First-principles data

Calculations on a (001)-oriented rock-salt TiC surface [Fm-3m] (12.9 Å film) with PBEsol yield an average nearest-neighbor distance ⟨d_NN⟩ of 2.107 Å, a slab thickness between the outermost nuclei of 10.78 Å and a shortest interatomic distance d_min of 2.058 Å.
Calculations on a (100)-oriented ordered Hf0.5Ti0.5O2 surface [I-4m2] (5.8 Å film) with r²SCAN yield an average nearest-neighbor distance ⟨d_NN⟩ of 1.891 Å, a slab thickness between the outermost nuclei of 4.756 Å and a shortest interatomic distance d_min of 1.746 Å.
Calculations on a (11-20)-oriented TaMoCN surface [P-6m2] (5.8 Å film) with r²SCAN yield an average nearest-neighbor distance ⟨d_NN⟩ of 2.045 Å, a slab thickness between the outermost nuclei of 4.313 Å and a shortest interatomic distance d_min of 2.005 Å.
With PBEsol, we obtain for a (010)-oriented Ga3AlP2As2 surface [Cm] (9.8 Å film) an average nearest-neighbor distance ⟨d_NN⟩ of 2.366 Å, a slab thickness between the outermost nuclei of 8.434 Å and a shortest interatomic distance d_min of 2.319 Å.